{"formula": "substitutional nitrogen impurity (N_O) in low-density (5.53 g cm⁻³) amorphous InGaZnO4", "case": "first shell of the O site before the defect is introduced: Zn at 1.98 Å, In at 2.15, 2.40 and 2.40 Å", "xc": "HSE06", "remark": "a learned potential made the glass; not checked against measurements, and a related check on crystals missed; a single hole may be bound too weakly; one site in one model", "(1+/0) defect level below the bottom of the conduction band [eV]": 0.05, "(0/1-) defect level below the bottom of the conduction band [eV]": 0.66, "(1+/0) defect level above the top of the valence band [eV]": 2.52, "(0/1-) defect level above the top of the valence band [eV]": 1.90}